At the PET-OMAD-S (machine-learned potential) level, CuAu-ordered Ga2PAs (+2% biaxial strain in the (100) plane) shows a strain energy of 7.794 meV atom⁻¹ and an average in-plane normal stress (+ tensile, − compressive) of 2.874 GPa.
According to DFT-PBE, Ge7Si3 (R3m, no. 160) (+4.5% uniaxial strain along [0001], other dimensions held) has a strain energy of 19.96 meV atom⁻¹ and a uniaxial stress (tension positive) of 5.827 GPa.
According to WC, Sc4AlN5 (Immm, no. 71) (+4.5% biaxial strain in the (001) plane, other dimensions held) has a strain energy of 66.55 meV atom⁻¹ and an average in-plane normal stress (+ tensile, − compressive) of 20.07 GPa.
At the PBE+D3(BJ) level, trigonal tellurium (P3121, no. 152) (+1.5% biaxial strain in the (0001) plane) shows a strain energy of 1.871 meV atom⁻¹ and an average in-plane normal stress (+ tensile, − compressive) of 0.611 GPa.
According to DFT-PBE, Sr2ZrSnO6 (C2/m) (+1.5% biaxial strain in the (001) plane) has a strain energy of 4.718 meV atom⁻¹ and an average in-plane normal stress (+ tensile, − compressive) of 3.784 GPa.
According to PET-OMat-S (machine-learned potential), monoclinic HfO2 (P21/c) (+3% biaxial strain in the (001) plane) has a strain energy of 24.74 meV atom⁻¹ and an average in-plane normal stress (+ tensile, − compressive) of 10.93 GPa.
At the PET-MAD-S 1.6 (machine-learned potential) level, Ta5N6 (P63/mcm, no. 193) (-2% biaxial strain in the (0001) plane) shows a strain energy of 14.45 meV atom⁻¹ and an average in-plane normal stress (+ tensile, − compressive) of -10.76 GPa.
At the SevenNet-l3i5 (machine-learned potential) level, LiFeS2O8 (C2/m, no. 12) (+0.75% biaxial strain in the (100) plane) shows a strain energy of 0.338 meV atom⁻¹ and an average in-plane normal stress (+ tensile, − compressive) of 0.589 GPa.
At the CHGNet 0.3.0 (machine-learned potential) level, cubic potassium metaniobate (+1.5% biaxial strain in the (001) plane) shows a strain energy of 7.053 meV atom⁻¹ and an average in-plane normal stress (+ tensile, − compressive) of 5.483 GPa.
According to DFT-PBE, a sheet of V2O5 (-1.5% uniaxial strain along a shortest lattice vector) has a strain energy of 1.160 meV atom⁻¹ and a 2D uniaxial stress σ (positive in tension) of -0.813 N/m.
At the PET-OMat-S (machine-learned potential) level, HfCo6Ge6 (P6/mmm, no. 191) (+2% uniaxial strain along [11-20], other dimensions held) shows a strain energy of 4.430 meV atom⁻¹ and a uniaxial stress (tension positive) of 5.237 GPa.
At the PET-OMat-S (machine-learned potential) level, PtCoOSe (R3m, no. 160) (+1.6% biaxial strain in the (0001) plane, other dimensions held) shows a strain energy of 4.464 meV atom⁻¹ and an average in-plane normal stress (+ tensile, − compressive) of 2.795 GPa.
At the PET-OMAD-S (machine-learned potential) level, silver orthovanadate (Ag3VO4) (P-1, no. 2) (+2% biaxial strain in the (001) plane) shows a strain energy of 1.886 meV atom⁻¹ and an average in-plane normal stress (+ tensile, − compressive) of 1.088 GPa.
At the DFT (LDA) level, Na4AsBr (I4/mmm, no. 139) (-1% biaxial strain in the (001) plane) shows a strain energy of 0.868 meV atom⁻¹ and an average in-plane normal stress (+ tensile, − compressive) of -0.498 GPa.
At the DFT-PBEsol level, NiCu5Al2 (R-3m, no. 166) (-3% biaxial strain in the (11-20) plane) (remark: doubtful) shows a strain energy of 23.47 meV atom⁻¹.
According to DFT-PBEsol, Sr2SeSO2 (Cc, no. 9) (+3% biaxial strain in the (001) plane, other dimensions held) has a strain energy of 14.11 meV atom⁻¹ and an average in-plane normal stress (+ tensile, − compressive) of 3.506 GPa.
According to DFT-PBE, a 2D sheet of Bi2Se2Te (-1% biaxial strain in its plane) has a strain energy of 1.784 meV atom⁻¹ and a mean in-plane stress (σxx + σyy)/2 (negative in compression) of -0.783 N/m.
According to DFT-PBE, Ba4Zr3SnO12 (P4/mmm, no. 123) (+2% biaxial strain in the (001) plane) has a strain energy of 10.56 meV atom⁻¹ and an average in-plane normal stress (+ tensile, − compressive) of 5.692 GPa.
According to GFN1-xTB (tight binding), TiO2 (P3221) (+0.75% biaxial strain in the (0001) plane) has a strain energy of 0.349 meV atom⁻¹ and an average in-plane normal stress (+ tensile, − compressive) of 0.439 GPa.
According to PET-OMat-S (machine-learned potential), Ag5Pb2O6 (P-31m, no. 162) (-3.6% uniaxial strain along [0001]) has a strain energy of 7.336 meV atom⁻¹ and a uniaxial stress (tension positive) of -3.981 GPa.
According to CHGNet 0.3.0 (machine-learned potential), diiron trioxide (Fe2O3) (R-3c, no. 167) (+1% uniaxial strain along [11-20]) has a strain energy of 0.463 meV atom⁻¹ and a uniaxial stress (tension positive) of 1.411 GPa.
According to DFT-PBE, Hf3ZrO8 (P-4m2, no. 115) (-0.5% biaxial strain in the (100) plane) has a strain energy of 0.552 meV atom⁻¹ and an average in-plane normal stress (+ tensile, − compressive) of -1.348 GPa.
According to SevenNet-l3i5 (machine-learned potential), Co3Ni2Si10 (Immm, no. 71) (-1% biaxial strain in the (100) plane) has a strain energy of 1.608 meV atom⁻¹ and an average in-plane normal stress (+ tensile, − compressive) of -2.050 GPa.
At the PET-MAD-S 1.6 (machine-learned potential) level, orthorhombic La2TiO5 (+1% biaxial strain in the (001) plane) shows a strain energy of 1.502 meV atom⁻¹ and an average in-plane normal stress (+ tensile, − compressive) of 1.528 GPa.